PBEsol run on wurtzite InN (P63mc), (11-20) surface, 7.1 Å film finished: ionization energy = 5.43 eV
PBE+D3 run on chalcopyrite MgSnAs2(110) (No. 122), slab thickness = 8.6 Å finished: ionization energy = 5.14 eV
PBE run on InGaSb2 (P3m1), (11-20) surface, 6.7 Å film finished: ionization energy = 4.75 eV
HSE06@PBE run on LiC (Immm), (010) surface, 7.2 Å film finished: ionization energy = 7.12 eV
LAK run on ordered Ge0.5Si0.5O2(100) (No. 5), slab thickness = 4.2 Å finished: ionization energy = 8.56 eV
PBE run on LaBiS3(11-20) (No. 156), slab thickness = 4.6 Å finished: ionization energy = 5.49 eV
PBE+D3(BJ) run on PbO (Pmn21), sheet, 1 layer finished: ionization energy = 4.71 eV
optB88-vdW run on HfNBr (hafnium nitride bromide) (No. 59), two-dimensional crystal, 2-layer slab finished: ionization energy = 6.45 eV